Calculations on NbAlF₈ (Amm2) with GW (G0W0@PBEsol) yield a calculated minimum direct band gap of 9.679 eV and a median energy of optical transitions of 16.98 eV.